Calculated properties

1. Ag at the Σ5 symmetric tilt GB in bcc W with boundary plane (310) and tilt axis [001], substituting for W, 6.3 solute atoms per nm²: r²SCAN (remark: the solute changed the boundary's structure) shortest Ag-W contact 2.59 angstrom, closest Ag-Ag approach 3.17 angstrom, Bader charge q$_{B}$ of the Ag impurity -0.48 e, dilation normal to the GB plane relative to the clean GB 0.07 angstrom